Calculated properties

Crystal & Case & Theory & Remark & Result \\
\hline
clean (110) facet of W & tetraisopropoxohafnium adsorbed on a full inhibitor layer of butanethiol (bound by BuSH → C4H9S* + ½ H2; 6.1 per nm²), less one molecule per cell,, 1.48 nm² cell, gas at 10 Pa & transition-state theory on rev-vdW-DF2//r²SCAN+rVV10 & not checked against measurements; the reference layer relaxed to a lower form; with estimated vibrations & log10 of the equilibrium fractional coverage by the intact molecule at 250 °C, ignoring reactions -10.7 \\
Mo native oxide, modeled as a-MoO3 with 4.1 OH/nm² & MoCl5 adsorbed on a full inhibitor layer of bis(dimethylamino)dimethylsilane (bound by SiMe2(NMe2)2 + H* → SiC4H12N* + C2H7N; 2.0 per nm²), less one molecule per cell,, 1.46 nm² cell, gas at 10 Pa & transition-state theory on optB88-vdW//r²SCAN+rVV10 & not checked against measurements; it binds more strongly between the inhibitors; one patch of a glass that a learned potential made; rates may be too high at low temperature; with estimated vibrations & log10 of the equilibrium fractional coverage by the intact molecule at 400 °C, ignoring reactions -2.4 \\